Crystal, System, Functional, Remark, Nuclear quadrupole interaction constant C_Q(¹¹⁵In) [MHz], Electric field gradient asymmetry parameter
amorphous InGaZnO4 cooled from the melt at 3 K/ps, "In atom (bonded to 4 O; to 5 O without the defect; 2.21 Å from the defect) at an O vacancy (charge +2; the missing O was bonded to 1 In, 1 Ga and 2 Zn; nearest metals Zn at 2.1 Å, In at 2.2 Å, Zn at 2.3 Å, Ga at 2.6 Å and Ga at 3.6 Å)", r2SCAN meta-GGA, "such values missed their lab check, which had only other elements; a learned potential made the glass; includes a lasting rearrangement of the glass; the sign means little, as η is near 1", 202, 0.96